DFT results

ωB97M-V/SMD//B3LYP-D4 predicts that aqueous Ge–Si hydrolysis (cluster: GeH2(SiH3)-SiH3, model for: SiGe, reagent: H2O, assisting species: H3PO4) (direct mechanism with no adduct intermediate, 3 additional explicit waters, etchant concentration 1 mol/L) (remark: this method missed its lab check; ωB97M-V's barriers for Ge and SiGe are far above those from measured etch rates) has a Gibbs energy of activation at 25 °C taken as the largest increase from the reactants or any preceding minimum of 207.1 kJ/mol, a decadic logarithm of the Eyring–Polanyi rate per bond in s⁻¹ at 25 °C with etchant at 1 mol dm⁻³ of -23.5 and a dilute-limit log k at 25 °C (k = second-order Eyring rate constant per bond in M⁻¹ s⁻¹) of -23.5.
PBEsol gives Ta_1 on Cu(100) (remark: the same calculation in r2SCAN+rVV10 missed its lab check on metal adatoms; functionals disagree on its spin) an adsorption energy referenced to the isolated gas-phase atom (negative if bound) of -5.259 eV.